(121)-oriented intermetallic CaCu2 surface (space group Imma); DFT (PBE); surface energy: 0.78 J/m²
TaMoC2 (space group R-3m), (10-14) surface; r2SCAN+rVV10; surface energy: 1.61 J/m²